[r2SCAN+U] Mg2Cr2O7 (C2/m): single-crystal elastic constant C46 = 4.1 GPa
[DFT-r2SCAN] Y2NiGe3 (Pmm2): bare conduction-electron plasma energy Ep = 3.46 eV, minimum Drude plasma frequency over polarization directions = 2.93 eV, energy of the lowest-lying plasmon = 15.45 eV, plasmonic quality factor −ε1/ε2 at 633 nm = 0.04, solar absorptance at zero transmittance = 47 %, fraction of daylight transmitted by a 10-nm-thick film = 29 %